## In2ScN3 [P-3m1]
PET-OMAD-S (machine-learned potential) results
enthalpy of formation: -0.57 eV/atom

## HfNbGe2 [P4/mmm]
PBEsol results
enthalpy of formation: -0.39 eV/atom